First-principles data

[PET-MAD-S 1.6+D3(BJ) (machine-learned potential)] MgPbSSe in P-6m2, +1.6% biaxial strain in the (0001) plane: energy relative to the unstrained cell = 4.047 meV/atom, mean in-plane stress, positive in tension = 1.716 GPa